compound  space group  system  theory  remark  result
Na2Cs intermetallic  P63/mmc, No. 194  -  GGA-PBEsol  -  bulk elastic modulus 5 GPa
CsRbK2BeAs2  R3m  -  MACE-MPA-0 (machine-learned potential)  without LO-TO splitting  highest-frequency Γ mode without LO–TO splitting 803 cm⁻¹
SiGe  P-6m2, No. 187  (0001)-plane biaxial strain: +0.5%  r²SCAN  -  volume per atom 21.5 A^3/atom
tin scandium telluride (SnSc2Te4)  R-3m, No. 166  -  r2SCAN+SOC  doubtful: it includes the strain energy of another functional's geometry  ΔH_f -1.03 eV per atom
Ni5AgSn2 intermetallic  Amm2, No. 38  -  MACE-MPA-0 (machine-learned potential)  -  volume per atom 13.9 A^3/atom
barium silver bismuth telluride (BaAgBiTe3)  P21/m, No. 11  -  PET-MAD-S 1.6 (machine-learned potential)  -  ΔH_f -0.85 eV per atom
GeBr2  P212121  -  DFT-LDA  -  lowest zone-center optical phonon frequency (negative if imaginary) 35.26 cm⁻¹
rubidium vanadium fluoride (Rb2VF4)  I4/mmm, No. 139  (001)-plane biaxial strain: +0.5%  r²SCAN  -  total magnetic moment per atom 0.00 μB/atom
Zr2Se3Te  P3m1, No. 156  -  rVV10  -  ΔH_f -1.19 eV per atom
SrCu2Zn intermetallic  R-3m, No. 166  -  GGA-PBEsol  -  Debye temperature (elastic) 256.5 K
Na2PbOTe  P4/mmm, No. 123  at the lattice parameters of Na2CdOTe  vdW-DF2  -  R(589 nm) 40.47 %; refractive index at 589 nm 3.932; optical extinction coefficient at a wavelength of 589 nm 1.448; refractive index at 193 nm 1.426
CsAg2TlCl4  P2/m  -  DFT-LDA  doubtful: it relaxed to a cell whose proportions differ from the given one's by over 8%  hole effective mass (harmonic mean over directions) 0.608 m0
WCr2 intermetallic  Fd-3m, No. 227  -  HSE  without LO-TO splitting  highest-frequency Γ mode without LO–TO splitting 428 cm⁻¹
Co3CuAl2 intermetallic  P4mm, No. 99  (001)-plane biaxial strain: +1.5%  MACE-MPA-0 (machine-learned potential)  -  volume per atom 11.8 A^3/atom
indium gallium aluminum antimonide (InGa5AlSb7)  R3m, No. 160  -  PET-OMat-S (machine-learned potential)  -  C44 23.26 GPa; ν_VRH 0.248; Vickers hardness H_V from an empirical formula 3.897 GPa; polycrystalline longitudinal elastic wave velocity v_l 3.870 km/s; transverse elastic wave velocity in the polycrystal 2.239 km/s; Debye temperature (elastic) 235.7 K
hafnium zirconium titanium oxide (HfZr2TiO8)  Cmmm, No. 65  -  r²SCAN  -  a 6.757 Å; lattice parameter b 6.790 Å; c-axis lattice parameter 6.352 Å; ρ 6.118 g/cm³; average nearest-neighbor distance ⟨d_NN⟩ 2.022 Å